Calculated properties

Crystal  Space group  Functional  Calculated band gap [eV]
Cs2YbCl4  I4/mmm  HSE06 hybrid DFT  2.83
orthorhombic Cd3Zn2TeS4  Imm2  DD-r2SCANH with spin-orbit coupling  1.72
orthorhombic ScSbSe3  Pnma  HSE06 hybrid DFT  1.65
rhombohedral Mg3In2Se6  R-3m  r2SCANh  1.71
monoclinic Au2SnSe3  Cc  HSE06 hybrid DFT  1.44
CaSn2P2  P63/mmc  DD-RSH-CAM with spin-orbit coupling  0.86
monoclinic Rh4GaSi3  Pm  r2SCAN meta-GGA  0.00
rhombohedral Cs2GeTe3O12  R-3m  HSE06 hybrid DFT  2.36